When ScInN2 [R-3m] is calculated with GGA-PBEsol, the hole mass (harmonic mean over directions) is 0.403 m_e, the shear modulus (Hill average) is 110.2 GPa, the Young's modulus (Hill average) is 278.3 GPa, the elastic constant C11 is 384.3 GPa and the elastic constant C12 is 113.9 GPa.

We ran revPBE on YScIn2N4 [P2/m] (remark: doubtful) and found that its hole mass (harmonic mean over directions) is 0.425 m_e.

When HfZr3O8 [I-42m] is calculated with GGA-PBE (remark: doubtful), the hole mass (harmonic mean over directions) is 1.528 m_e.

We ran LAK on SrCaAsI [Pmm2, orthorhombic] and found that its hole mass (harmonic mean over directions) is 0.926 m_e.

We ran revPBE on CdHgZn$_{2}$S$_{4}$ [P3m1, trigonal] and found that its hole mass (harmonic mean over directions) is 0.361 m_e.

When Ga2AlBAs4 [Cm] is calculated with GGA-PBEsol, the hole mass (harmonic mean over directions) is 0.143 m_e.

We ran DFT-LDA on SnZnO$_{2}$ [P4mm, tetragonal] and found that its hole mass (harmonic mean over directions) is 0.987 m_e.

We ran GGA-PBEsol on pyrargyrite silver orthothioantimonite [R3c, rhombohedral] (biaxially strained by -2.4% in the (0001) plane) and found that its hole mass (harmonic mean over directions) is 0.429 m_e, its energy relative to the unstrained cell is 1.984 meV/atom and its mean in-plane stress, positive in tension is -0.647 GPa.